1. MnRhSn4 (#97): DFT-r2SCAN states at Fermi level with spin-orbit coupling 0.32 per eV per atom